DFT results

InAlGaAs3 (indium aluminum gallium arsenide) (No. 20) by GGA-PBEsol -> mean distance from Al to its 4 nearest neighbours 2.471 Å
Sn4Se3S5 (Cm) by PET-OMat-S+D3(BJ) (machine-learned potential) -> volume 23.9 Å³/atom